DFT results

formula; system; theory; remark; initial-state zinc 1s core-electron binding energy minus its mean value in the film without defects [eV]; initial-state Zn 1s core-level shift (CLS) from the same atom's binding energy in the pristine structure [eV]
a-InGaZnO4 (cooling rate 270 K/ps); "Zn atom (neighbours O at 1.89, 1.94 and 2.07 Å; H at 1.71 Å; nearest metal Ga at 2.66 Å; 1.71 Å from the defect) at interstitial H (charge -1; as H on metal; nearest metals Zn at 1.7 Å, In at 1.8 Å, Zn at 2.9 Å, Ga at 3.2 Å and In at 3.4 Å)"; r²SCAN; "not checked against measurements; a learned potential made the glass; usually not the lowest form at this charge; includes a lasting rearrangement of the glass; without the cell's charged background, about 0.2 eV higher per unit of positive charge; with the core hole its sign may differ"; 0.95; 0.67